Compound; Space group; System; Theory; Result
Al; Fm-3m; B-steps, running along a close-packed direction with triangular microfacets, on the (111) surface, unreconstructed, monatomic step, from vicinal (775), terrace width 15.6 Å; DFT (PBEsol); "lowering of the step energy by relaxation (per period) 43 meV; number of missing neighbours per period (within 3.41 Å, beyond the terraces') 2; step period 2.84 Å; step height 2.32 Å"
NiAl; Pm-3m; step running parallel to [011] on Al-terminated (100) terraces, unreconstructed, one layer high, from the vicinal (6 -1 1) surface with terraces 12.2 Å wide, third lowest-energy edge termination in PBEsol at midway chemical potentials, whose least coordinated atom is Al with 4 neighbours, with 1 more Al atom per period than the crystal and its terraces would have; DFT (PBEsol); "lowering of the step energy by relaxation (per period) 137 meV; number of missing neighbours per period (within 2.98 Å, beyond the terraces') 12; step period 4.05 Å; step height 2.86 Å"
RuAl; Pm-3m; step along [1-10] on the (110) surface, unreconstructed, one layer high, from the vicinal (2 2 -1) surface with terraces 6.0 Å wide, lowest-energy edge termination in PBEsol at midway chemical potentials, whose least coordinated atom is Al with 7 neighbours, with 0.5 more Al atoms per period than the crystal and its terraces would have; DFT (PBEsol); "lowering of the step energy by relaxation (per period) 84 meV; number of missing neighbours per period (within 3.09 Å, beyond the terraces') 4; step period 4.21 Å; step height 2.11 Å"
W; Im-3m; step edge parallel to [1-11] between (110) terraces, unreconstructed, monatomic step, from vicinal (6 5 -1), terrace width 14.2 Å; DFT (PBEsol); "lowering of the step energy by relaxation (per period) 224 meV; number of missing neighbours per period (within 3.28 Å, beyond the terraces') 2; step period 2.73 Å; step height 2.23 Å"
WSi2; -; step edge parallel to [3-31] between (110) terraces, C11b structure, unreconstructed, one layer high, from the vicinal (3 2 -3) surface with terraces 5.7 Å wide; DFT (PBEsol); "lowering of the step energy by relaxation (per period) 274 meV; number of missing neighbours per period (within 3.13 Å, beyond the terraces') 6; step period 7.84 Å; step height 2.27 Å"
CoSi2; -; open [11-2] step on the (111) surface, CaF₂ structure, non-reconstructed, from vicinal (153) with monolayer steps separated by 5.6 Å terraces, complete Si–Co–Si sandwich on top, step-edge termination with the third lowest PBEsol energy midway between the Si-rich and Co-rich limits, fewest neighbors on Co (4), 1 fewer Si per edge repeat than bulk and terraces account for; DFT (PBEsol); "lowering of the step energy by relaxation (per period) 135 meV; number of missing neighbours per period (within 2.76 Å, beyond the terraces') 4; step period 6.51 Å; step height 3.07 Å"